Computed values

We ran HSE06 on r2SCAN geometries (VASP) on substitutional Si solute on the Ge site at a coherent (111) twin boundary in Ge (Fd-3m, #227) (in the q = 0 charge state) (remark: not checked against measurements) and found that its ΔE_seg (site adjacent to the fault plane, nearest position, negative = segregation favored) is 0.010 eV and its ΔE_seg (most favorable site near the fault, negative = segregation favored) is -0.005 eV.
We ran r2SCAN-D4//ωB97X-D3(BJ) on the gas-phase ion-pair formation e⁻ + SnH2Ph → SnHPh⁺ + H⁻ + e⁻ (remark: not checked against measurements) and found that its reaction threshold energy from thermochemistry at 0 K is 9.03 eV.
We ran DFT (PBEsol) on a rutile TiO2 supercell (8 formula units) with 1 P substituting for Ti and 1 N for O (space group P1, fully optimized lattice, most stable atomic arrangement found) (remark: not checked against measurements) and found that its minimum Γ-point optical phonon wavenumber (24-atom cell, without LO/TO splitting) is 97 cm-1 and its highest Γ-point optical phonon frequency (24-atom cell, without LO-TO splitting) is 994 cm-1.
When the reaction Cu* + Hacnac(g) → Cu(acnac)* + H* (on O) (acnac = 4-iminopent-2-en-2-olate) at a top Cu atom (originally bonded to 1 O) on clean Cu2O(111) (periodic surface cell, 1.24 nm² in area) is calculated with RPBE//r2SCAN+rVV10 (remark: not checked against measurements; its electronic state is in doubt), the ligand-uptake reaction energy is -0.10 eV.
When the reaction SiH3OC(CH3)(CHC(CH3)(O))* → acac* + SiH3* on Ru/Si-terminated CsCl-type RuSi(110) (acac: acetylacetonate) is calculated with optB88-vdW//rev-vdW-DF2 (remark: the same calculation in rev-vdW-DF2 missed its lab check; it probably has a faster way to split), the saddle-point energy with respect to the gaseous reactant is -1.17 eV.
When the gas-phase dissociative electron attachment e⁻ + FeCp → Fe⁻ + Cp is calculated with ωB97M-V//ωB97X-D3(BJ) (remark: not checked against measurements; unsure, as CCSD(T) disagrees; a ground state's spin is unsure), the reaction threshold energy from thermochemistry at 0 K is 2.23 eV.
When an O atom (of a hydroxyl; neighbours Ga at 1.92 Å (which has 4 O), Zn at 2.01 Å (4 O), Zn at 2.18 Å (4 O); H at 0.985 Å; 0.98 Å from the defect) at interstitial H (charge +1; as a hydroxyl; nearest metals Ga at 2.4 Å, Zn at 2.5 Å, Ga at 2.7 Å, Ga at 2.8 Å and Zn at 2.8 Å) in amorphous Ga-Zn oxide (Ga:Zn = 2:1) is calculated with HSE06 ΔSCF on r2SCAN geometries (remark: a learned potential made the glass; without the cell's charged background, about 0.2 eV higher per unit of positive charge), the core-electron binding energy shift ΔCEBE of O 1s from the O mean in the defect-free film is 1.80 eV.
When Ge on Zr's site next to interstitial F in monoclinic ZrO2 (P21/c) (charge -1, on the O site with 3 Zr at 2.05 to 2.16 Å, atom: O with 1 Ge at 1.83 Å and 3 Zr at 2.26 to 2.44 Å, 1.8 Å from the defect) is calculated with HSE06 ΔSCF on r2SCAN geometries (remark: such values missed their lab check), the O 1s binding energy shift with respect to the corresponding site in the pristine bulk is 0.55 eV and the O 1s XPS chemical shift vs. the mean of all oxygen sites in the defect-free crystal is 0.80 eV.